When a Cl atom (in Cl3Zr; bonded to Zr; one of 2 alike) of the adsorbed product of the step O-H* + ZrCl4 → O-ZrCl3* + HCl on hydroxyl-covered β-Ga2O3(010) slab with 5.8 terminal and 5.8 bridging OH per nm² of surface (coverage 0.73 × 10¹⁴ cm⁻²) is calculated with r2SCAN+rVV10 (remark: the product may have lower forms), the bond length Cl-Zr is 2.42 Å and the height above the adsorbate-free surface's top heavy atom is 1.2 Å.